Task: estimate the DD-r2SCANH with spin-orbit coupling result for Rb2PtCl6 (space group Fm-3m).
Answer: calculated energy band gap 4.45 eV